DFT results

Task: estimate the revTPSS result for InZrHf (No. 194) (remark: doubtful: it includes the strain energy of another functional's geometry).
Answer: excess enthalpy over a mechanical mixture of P63/mmc Zr2In and P63/mmc Hf2In 3.124 meV atom⁻¹